{"compound": "P-for-Al substitution at the coincidence-type interphase boundary between (111)-oriented Al3Sc and (0001)-oriented Ti", "system": "most stable solute site, one solute atom every 0.87 nm², 1:4 match of surface cells, rotated 0°, Ti strained -1.6% and -1.6% in-plane", "method": "r2SCAN", "remark": "an idealized interface, with no sites tried inside the Ti; a lower structure may exist; a lower, rearranged form isn't counted", "d_min(P-Ti) at the P solute [Å]": 2.57, "d_min(P-Al) at the P solute [Å]": 2.60, "d_min(P-Sc) at the P solute [Å]": 2.78, "atomic volume of the P solute (Voronoi) [Å3]": 16.3}